First-principles data

r²SCAN+D3(BJ) predicts that Pb4H6Cl10Si4 [P-1] (at 1.5 GPa) has a unit-cell edge length a of 6.370 Å, a lattice constant b of 9.299 Å, a c lattice constant of 9.521 Å, a density ρ of 4.077 g/cm³, a mean distance to the closest neighbouring atom of 1.933 Å and a minimum first-shell distance around Cl of 2.039 Å.